Simulation summary

DFT (PBEsol) run on SnInCuO4 (Pmc21, orthorhombic), 2.5 GPa finished: mean atomic volume = 11.7 Å³/atom